Simulation summary

| formula | symmetry | system | method | result | experiment |
|---|---|---|---|---|---|
| In8Rh(PF6)7F6 | P1, No. 1 | - | r2SCAN | ρ 3.73 g/cm3; formation energy ΔEcp relative to the most competing phases 163 meV atom⁻¹; cohesive energy per atom 3.95 eV atom⁻¹ | - |
| Mg2Au3Ga | P-3m1, No. 164 | - | r2SCAN | ρ 11.43 g/cm3; formation energy ΔEcp relative to the most competing phases 47 meV atom⁻¹; cohesive energy per atom 3.20 eV atom⁻¹; N(EF) 0.25 per eV per atom | - |
| Mn2Co3Si | P63/mmc, No. 194 | - | r2SCAN | ρ 7.16 g/cm3; formation energy ΔEcp relative to the most competing phases 120 meV atom⁻¹; cohesive energy per atom 4.49 eV atom⁻¹; N(EF) 0.56 per eV per atom | - |
| Cu3Sn4 | C2/m, No. 12 | - | r2SCAN | ρ 8.02 g/cm3; formation energy ΔEcp relative to the most competing phases 78 meV atom⁻¹; cohesive energy per atom 3.45 eV atom⁻¹; N(EF) 0.33 per eV per atom | - |
| Ag2MgSiSe4 | Pc, No. 7 | - | r2SCAN+rVV10 | ρ 4.90 g/cm3; formation energy ΔEcp relative to the most competing phases 30 meV atom⁻¹; cohesive energy per atom 3.57 eV atom⁻¹ | - |
| MnAl2Si | P42nm, No. 102 | - | r2SCAN | ρ 3.85 g/cm3; formation energy ΔEcp relative to the most competing phases 132 meV atom⁻¹; cohesive energy per atom 3.88 eV atom⁻¹ | - |
| GdCu2Zn | P63/mmc, No. 194 | - | r2SCAN | ρ 8.33 g/cm3; formation energy ΔEcp relative to the most competing phases 21 meV atom⁻¹; cohesive energy per atom 3.56 eV atom⁻¹; N(EF) 0.47 per eV per atom | - |
| Ti15TcS32 | Cm, No. 8 | - | r2SCANh | ρ 3.24 g/cm3; formation energy ΔEcp relative to the most competing phases 30 meV atom⁻¹ | - |
| Sc3CuAl3Si2 | P-62m, No. 189 | - | r2SCAN | ρ 3.70 g/cm3; formation energy ΔEcp relative to the most competing phases -25 meV atom⁻¹; cohesive energy per atom 4.67 eV atom⁻¹; N(EF) 0.44 per eV per atom | - |
| Pt2Mo-type VNi2 | - | - | r2SCAN | ρ 8.39 g/cm3; formation energy ΔEcp relative to the most competing phases -10 meV atom⁻¹; cohesive energy per atom 4.88 eV atom⁻¹; N(EF) 0.82 per eV per atom | - |
| WGeAs | C2/m, No. 12 | - | r2SCAN+rVV10 | ρ 10.97 g/cm3; formation energy ΔEcp relative to the most competing phases 33 meV atom⁻¹; cohesive energy per atom 5.20 eV atom⁻¹; N(EF) 0.11 per eV per atom | - |
| Ho3SnSe2 | C2/m, No. 12 | NM calculation | r2SCAN+rVV10 | ρ 8.49 g/cm3; N(EF) 0.272 per eV per atom | - |
| monoclinic Na3YCl6 | P21/c, No. 14 | - | r2SCAN+rVV10 | ρ 2.53 g/cm3; formation energy ΔEcp relative to the most competing phases 5 meV atom⁻¹; cohesive energy per atom 3.93 eV atom⁻¹ | - |
| CaGe(PO4)2 | C2/c | - | r2SCAN | ρ 3.63 g/cm3; formation energy ΔEcp relative to the most competing phases -6 meV atom⁻¹; cohesive energy per atom 5.48 eV atom⁻¹ | - |
| Ta4Mo3Ir | Im-3m | - | r2SCAN | ρ 15.20 g/cm3; formation energy ΔEcp relative to the most competing phases -5 meV atom⁻¹; cohesive energy per atom 7.36 eV atom⁻¹; N(EF) 0.71 per eV per atom | - |
| Ra2Mg17 | R-3m, No. 166 | - | r2SCAN | ρ 2.77 g/cm3; formation energy ΔEcp relative to the most competing phases 0 meV atom⁻¹; cohesive energy per atom 1.72 eV atom⁻¹; N(EF) 0.51 per eV per atom | - |
| KCd(NO2)3 | R3 | - | r2SCAN+rVV10 | ρ 3.30 g/cm3; formation energy ΔEcp relative to the most competing phases 112 meV atom⁻¹; cohesive energy per atom 3.82 eV atom⁻¹ | - |
| La3Ga5SiO14 | P3, No. 143 | - | r2SCAN | ρ 5.73 g/cm3; formation energy ΔEcp relative to the most competing phases 1 meV atom⁻¹; cohesive energy per atom 5.87 eV atom⁻¹ | La3Ga5SiO14 (langasite, P321): density 5724 kg/m³ (single crystal) |
| Cu2SiSe3 | Imm2, No. 44 | - | r2SCAN | ρ 5.23 g/cm3; formation energy ΔEcp relative to the most competing phases 27 meV atom⁻¹; N(EF) 0.06 per eV per atom | Cu2SiSe3 (β, monoclinic, Cc): density 5.237 g/cm³ (X-ray density) |
| Sc5Co | Cmcm | - | r2SCAN | ρ 3.54 g/cm3; formation energy ΔEcp relative to the most competing phases 46 meV atom⁻¹; cohesive energy per atom 4.20 eV atom⁻¹; N(EF) 0.78 per eV per atom | - |
| TlBC4N4 | I41/a, No. 88 | - | r2SCAN+rVV10 | ρ 3.14 g/cm3; formation energy ΔEcp relative to the most competing phases 510 meV atom⁻¹; cohesive energy per atom 5.65 eV atom⁻¹ | density 2.895 g/cm³ (tetragonal, calculated from X-ray cell) |
| PbSe3 | P21/m, No. 11 | - | optB86b-vdW | ρ 6.32 g/cm3; formation energy ΔEcp relative to the most competing phases 96 meV atom⁻¹ | - |
| Ba5OS4 | R-3m, No. 166 | - | r2SCAN | ρ 4.53 g/cm3; formation energy ΔEcp relative to the most competing phases 57 meV atom⁻¹; cohesive energy per atom 4.91 eV atom⁻¹ | - |
| HgSb2O6 | P-31m, No. 162 | - | r2SCAN | ρ 7.50 g/cm3; formation energy ΔEcp relative to the most competing phases -11 meV atom⁻¹; cohesive energy per atom 3.79 eV atom⁻¹ | - |